Simulation summary

r2SCAN gives an In atom (neighbours O at 2.13, 2.18, 2.22, 2.25 and 2.41 Å; H at 1.90 Å; nearest metal Zn at 3.20 Å; 1.9 Å from the defect) at interstitial H (charge -1; as H on metal; nearest metals In at 1.9 Å, In at 2.0 Å, Ga at 3.0 Å, Ga at 3.2 Å and In at 3.4 Å) in a-In–Ga–Zn–O with cation ratio In:Ga:Zn = 2:3:1 (remark: such values missed their lab check, which had only other elements; a learned potential made the glass; the structure isn't a minimum in HSE06; usually not the lowest form at this charge) a quadrupole coupling C_Q of ¹¹⁵In of -233 MHz and a field-gradient asymmetry η of 0.64.